{"compound": "monoclinic Zn3SiGe2P6", "space_group": "C2", "method": "vdW-DF-cx", "atomic volume [Å3/atom]": 19.5}
{"compound": "monoclinic silver platinum germanide (AgPt7Ge2)", "space_group": "Cm", "method": "HSE06", "calculated VBM–CBM gap [eV]": 0.00}
{"compound": "Ca2Au4ZnGaIn2", "space_group": "C222", "method": "HISS", "DOS within ~0.2 eV of E_F [states/eV per atom]": 0.379}
{"compound": "MgYAgAu", "space_group": "I4/mmm", "method": "OFR2", "calculated VBM–CBM gap [eV]": 0.00}
{"compound": "rhombohedral magnesium tin bromide (MgSnBr6)", "space_group": "R-3", "system": "-3% biaxial strain in the (0001) plane", "method": "PBEsol", "atomic volume [Å3/atom]": 27.0}
{"compound": "Ta8MnMo", "space_group": "P-1", "system": "at 10 GPa", "method": "MACE-MPA-0 (machine-learned potential)", "lowest zone-center optical phonon frequency (negative if imaginary) [cm-1]": 107.0}
{"compound": "monoclinic W2OF8", "space_group": "C2/m", "method": "r2SCAN+rVV10", "atomic volume [Å3/atom]": 15.1}
{"compound": "orthorhombic intermetallic WRu", "space_group": "Pmma", "method": "LDA", "DOS within ~0.2 eV of E_F [states/eV per atom]": 1.056, "mean Fermi speed [10⁵ m/s]": 3.807}
{"compound": "tetragonal intermetallic FeCo2In4", "space_group": "I4/mmm", "method": "r²SCAN", "remark": "doubtful", "ΔH_f [eV/atom]": 0.21}
{"compound": "monoclinic As3AlN3Sb", "space_group": "Cm", "method": "r²SCAN", "ΔH_f [eV/atom]": 0.26}
{"compound": "Fe8Co2SnGe", "space_group": "I4/mmm", "method": "HSE06", "net magnetic moment μ [μB/atom]": 2.28}
{"compound": "monoclinic Hg2Pb4S3Se3", "space_group": "C2/m", "method": "PBEsol", "remark": "without LO-TO splitting", "highest Γ-point phonon frequency [cm-1]": 202}